{"compound": "triclinic CaZrSiGeO₇", "space_group": "P1", "method": "MACE-MPA-0 (machine-learned potential)", "remark": "doubtful: the cell and its end members may not have kept one structure", "energy of mixing from CaZrSi2O7 and CaZrGe2O7 in the C2 structure [meV/atom]": -0.117}
{"compound": "rhombohedral Cu₂MoBr₆", "space_group": "R3̄", "method": "LDA", "remark": "doubtful: it includes the strain energy of another functional's geometry", "formation energy [eV per atom]": -0.63}
{"compound": "BaMgPtGe2", "space_group": "I-4m2", "system": "(100) surface, 4.4 Å film", "method": "HSE06", "remark": "doubtful", "density of states within about 0.2 eV of the Fermi level [states/eV per atom]": 0.387}
{"compound": "triclinic ZnIn₂VO₆", "space_group": "P1", "system": "neutral vanadium-on-In antisite (site 1 of 2), 30-atom host supercell", "method": "PBEsol", "net spin moment of the cell [μB]": 5, "largest spin moment on one atom [μB]": 1.197}
{"compound": "VAu4", "space_group": "Fmmm", "system": "neutral H interstitial, 30-atom cell, V-rich", "method": "PBEsol", "formation energy [eV]": 0.76}
{"compound": "rhombohedral Nb₂CSb", "space_group": "R3̄m", "system": "(112̄0) slab, film thickness 6.5 Å", "method": "MS-PBEl", "remark": "doubtful: it includes the strain energy of another functional's geometry", "surface energy [J/m²]": 1.95}
{"compound": "hexagonal SrAg₃Al₂", "space_group": "P6/mmm", "method": "PBEsol", "density of states within about 0.4 eV of the Fermi level [states/eV per atom]": 0.466, "shear modulus (Hill average) [GPa]": 30.68, "Young's modulus (Hill average) [GPa]": 81.23, "elastic constant C11 [GPa]": 103.2, "elastic constant C12 [GPa]": 57.99, "elastic constant C13 [GPa]": 59.89}
{"compound": "monoclinic Zr₇C₃N₄", "space_group": "C2/m", "system": "neutral native N interstitial (Nᵢ), vs. pure elements, 42 atoms/cell", "method": "r2SCAN", "formation energy [eV]": 2.38}
{"compound": "MgSc2SnO6", "space_group": "P-3m1", "method": "MACE-MPA-0 (machine-learned potential)", "remark": "doubtful: it relaxed to a cell whose proportions differ from the given one's by over 8%", "shear modulus (Hill average) [GPa]": 28.37, "Young's modulus (Hill average) [GPa]": 72.13, "elastic constant C11 [GPa]": 180.1, "elastic constant C12 [GPa]": 89.11, "elastic constant C13 [GPa]": 37.58, "elastic constant C33 [GPa]": 26.94}
{"compound": "cubic calcium nitride fluoride", "space_group": "Fd3̄m", "method": "r2SCAN", "formation energy [eV per atom]": -2.26}
{"compound": "trigonal Ga₆N₂P₃As", "space_group": "P3m1", "system": "neutral P-on-N antisite (P_N) (site 1 of 2), vs. pure elements, 36 atoms/cell", "method": "TM", "remark": "doubtful: it includes the strain energy of another functional's geometry", "formation energy [eV]": -0.99}
{"compound": "orthorhombic HfFeP", "space_group": "Pnma", "system": "(1 0 0) slab, film thickness 15.5 Å", "method": "r2SCAN", "density of states within about 0.2 eV of the Fermi level [states/eV per atom]": 0.627}
{"compound": "tetragonal Ba₃Sr₄", "space_group": "I4/mmm", "system": "(1 0 1) slab, film thickness 9.5 Å", "method": "HSE06", "remark": "doubtful: it includes the strain energy of another functional's geometry", "surface energy [J/m²]": 0.34}
{"compound": "orthorhombic Ga₃NP₂", "space_group": "Imm2", "system": "(0 1 0) slab, film thickness 21.9 Å", "method": "mBEEF", "remark": "doubtful: it includes the strain energy of another functional's geometry", "surface energy [J/m²]": 0.76}
{"compound": "orthorhombic Sr₂PdCuAs₄", "space_group": "Amm2", "system": "(0 1 0) slab, film thickness 11.0 Å", "method": "vdW-DF-cx", "work function [eV]": 3.33}
{"compound": "BaScB2O6", "space_group": "R-3", "method": "PBEsol", "density of states within about 0.4 eV of the Fermi level [states/eV per atom]": 0.474}
{"compound": "trigonal IrCo₄Ag₃", "space_group": "P3m1", "system": "(112̄0) slab, film thickness 6.7 Å", "method": "HSE06", "remark": "doubtful: it includes the strain energy of another functional's geometry", "surface energy [J/m²]": 1.36}
{"compound": "rhombohedral AgHg₃SbO₆", "space_group": "R3̄c", "method": "SevenNet-l3i5+D3(BJ) (machine-learned potential)", "formation energy [eV per atom]": -0.67}
{"compound": "rhombohedral InSnBr₃", "space_group": "R3c", "system": "(112̄0) slab, film thickness 4.0 Å", "method": "HISS", "electron affinity [eV]": 2.54}
{"compound": "orthorhombic K₂LiInAs₂", "space_group": "Cmce", "system": "(1 1 0) slab, film thickness 9.9 Å", "method": "HSEsol", "calculated band gap [eV]": 1.30}
{"compound": "hexagonal NbVNi₆", "space_group": "P6̄m2", "method": "PBEsol", "density of states within about 0.4 eV of the Fermi level [states/eV per atom]": 0.781, "shear modulus (Hill average) [GPa]": 103.3, "Young's modulus (Hill average) [GPa]": 270.7, "highest zone-centre vibration of the computed cell [cm⁻¹]": 289.1, "energy of mixing from VNi3 and NbNi3 in the P63/mmc structure [meV/atom]": 14.71, "Poisson's ratio (Hill average)": 0.309}
{"compound": "rhombohedral ZrTa₂Ir₂Ga₂", "space_group": "R3̄m", "system": "(101̄1) slab, film thickness 7.4 Å", "method": "r2SCAN+SOC", "density of states within about 0.2 eV of the Fermi level [states/eV per atom]": 0.658}
{"compound": "tetragonal BaCaGa", "space_group": "P4/nmm", "system": "neutral O interstitial (Oᵢ), vs. pure elements, 24 atoms/cell", "method": "LDA", "remark": "doubtful: it includes the strain energy of another functional's geometry", "formation energy [eV]": -5.67}
{"compound": "orthorhombic NaLaHf₂O₆", "space_group": "Imm2", "system": "neutral F interstitial (Fᵢ), 30-atom host supercell", "method": "HSE06", "calculated widest gap near the Fermi level [eV]": 2.950, "calculated gap between filled and empty levels [eV]": 2.724, "net spin moment of the cell [μB]": 1, "largest spin moment on one atom [μB]": 0.533}
{"compound": "TaIr", "space_group": "Pmma", "method": "optB88-vdW", "density of states within about 0.4 eV of the Fermi level [states/eV per atom]": 0.779}
{"compound": "tetragonal LaAuCuGa₂", "space_group": "P4/nmm", "method": "optB88-vdW", "density of states within about 0.2 eV of the Fermi level [states/eV per atom]": 0.608}
{"compound": "monoclinic Cu₃PSSe₃", "space_group": "Cm", "system": "Te substituting for Se (Te_Se) (site 1 of 2), 1 out of 12", "method": "HSE06", "calculated widest gap near the Fermi level [eV]": 1.386, "calculated gap between filled and empty levels [eV]": 1.386}
{"compound": "rhombohedral Sr₂PdZn", "space_group": "R3m", "method": "PBEsol", "density of states within about 0.4 eV of the Fermi level [states/eV per atom]": 0.643}
{"compound": "orthorhombic CaLaNiCu", "space_group": "Amm2", "system": "(1 1 0) slab, film thickness 5.7 Å", "method": "r2SCAN", "surface energy [J/m²]": 0.64}
{"compound": "Zr2InN", "space_group": "P63/mmc", "system": "C substituting for N, 1 in 8", "method": "r2SCAN+SOC", "remark": "doubtful: it includes the strain energy of another functional's geometry", "substitution energy [eV]": 1.26}
{"compound": "TiNb2Si6", "space_group": "C222", "method": "PET-OMat-S (machine-learned potential)", "remark": "without LO-TO splitting", "highest zone-center phonon frequency [cm⁻¹]": 390}
{"compound": "tetragonal LaPd₆Bi", "space_group": "P4/mmm", "system": "neutral native Pd interstitial (Pdᵢ), vs. pure elements, 32 atoms/cell", "method": "PET-OMAD-S (machine-learned potential)", "formation energy [eV]": 1.58}